Calculated properties

KIrS2 in No. 166
functional: PBEsol
bulk modulus: 77 GPa

NbRu4Al3 in No. 139
functional: PBEsol
bulk modulus: 232 GPa

CaAgBr4 in No. 140
functional: SevenNet-l3i5 (machine-learned potential)
bulk modulus: 26 GPa

MgCo2Pd9 in No. 139
functional: EAM (force field)
bulk modulus: 181 GPa

Hf4Fe3Rh in P4/mmm
functional: PBEsol
bulk modulus: 185 GPa

Ti2MnRh2AuGa2 in No. 115
functional: PBEsol
bulk modulus: 199 GPa

Mn2Fe3Pt5 in No. 123, on the lattice of Mn2Fe3Ni5
functional: MACE-MPA-0 (machine-learned potential)
bulk modulus: 450 GPa

AlAsSiS in P3m1
functional: PBEsol+D3(BJ)
bulk modulus: 42 GPa

CsCrTe2 in No. 160
functional: PBEsol
bulk modulus: 36 GPa

Nb2Ga in No. 139
functional: r2SCAN
bulk modulus: 168 GPa

InGaMgO4 in No. 160
functional: r2SCAN
bulk modulus: 169 GPa

L12 Ni3Fe
functional: PET-OMat-S (machine-learned potential)
bulk modulus: 161 GPa

LaAuSe2 in Pnnm
functional: MACE-MPA-0 (machine-learned potential)
bulk modulus: 41 GPa

HfZrOsCo in No. 216
functional: r2SCAN
bulk modulus: 182 GPa

Ca2SrUO6 in No. 148
functional: PBEsol
bulk modulus: 100 GPa

Al6SbAs5 in R3
functional: HSE06
bulk modulus: 72 GPa

MoCr3 in No. 63
functional: MACE-MPA-0 (machine-learned potential)
bulk modulus: 262 GPa

BaBiAsO6 in No. 149
functional: PBEsol
bulk modulus: 91 GPa

Sc5PdZn4 in No. 123
functional: PET-OMAD-S (machine-learned potential)
bulk modulus: 82 GPa

BaCo3Cu2 in P6/mmm
functional: HSE06
bulk modulus: 65 GPa

PdNi2Au2In in No. 156
functional: SevenNet-l3i5 (machine-learned potential)
bulk modulus: 147 GPa

CS2 in C2/c
functional: r2SCAN+D3(BJ)
bulk modulus: 6 GPa

KCl2 in C2/m
functional: rev-vdW-DF2
bulk modulus: 15 GPa

GeSn11 in No. 157
functional: GFN1-xTB (tight binding)
bulk modulus: 60 GPa